DFT results

formula & method & remark & result \\
\hline
Si hopping along O-Si⁴⁺-O at a Si(110)/SiO2 interface, model C (around 12: Si-O-Si 136° and 130°) & r2SCAN (VASP, on a learned potential's structure, mesh: 2) & - & reaction energy of the hop -2.47 eV \\
oxygen adlayer formed by exposing Nb(110) to 30 langmuirs of O2 at 400 K & kinetic Monte Carlo on the mean of r2SCAN and BEEF-vdW & a bulk oxide is more stable & O coverage 0.86 ML \\